DFT results

Zr4ONCl4 (space group P-3m1) was studied in r2SCAN, where its average in-plane plasma frequency (r2SCAN) equals 4.41 eV.